DFT results

Formula  Case  Functional  Remark  Weakest principal silicon-29 hyperfine coupling [MHz]  Intermediate-magnitude principal value of the ²⁹Si hyperfine tensor [MHz]  ²⁹Si principal hyperfine coupling constant of largest magnitude [MHz]
Si  Ge interstitial (Ge_i), charge +1, spin 1/2, about C3v symmetry, nucleus: Si with 4 Si at 2.34 to 2.49 Å and 1 Ge at 2.46 Å, 2.46 Å from the atom with the most spin, mean of 3 alike  HSE  this charge is never the stable one; probably depends on the cell's size; the isotropic part lacks core polarization  -29.5  -30.1  -37.6